First-principles data

ordered Sn0.5Si0.5O2(1 0 0) (No. 113) (8.9 Å film) was studied in SevenNet-0 (machine-learned potential), where its surface energy equals 0.71 J/m². löllingite-type RuAs2(0 1 0) (15.4 Å film) was studied in r2SCAN, where its electron affinity equals 4.87 eV. Within r2SCAN, Hf_Zr in ZrCuSi2 (No. 129) (12.5% Hf) is found to have a lattice constant a of 3.688 Å, a lattice constant c of 9.071 Å, a mean distance from the doped site to its 12 nearest neighbours of 2.858 Å and a change in volume per atom of -0.336 %. Within PBE, chalcopyrite CuInSe2 (I-42d) is found to have an energy of formation of -0.44 eV per atom. As measured, it has a formation enthalpy of -200 kJ/mol. Within r2SCAN, Pt3Cd (Pm-3m) is found to have a volume of 16.1 Å³ per atom. An isolated sheet of VPt3Se8 (No. 164) (1 layer) was studied in LDA, where its net moment equals 0.09 μB per atom. K4ZnAs2(11-20) (No. 166) (8.5 Å film) was studied in PBE0@PBE, where its calculated smallest direct gap equals 1.480 eV. Within PBEsol, Cd6S5Se (No. 8) is found to have a volume of 25.4 Å³ per atom.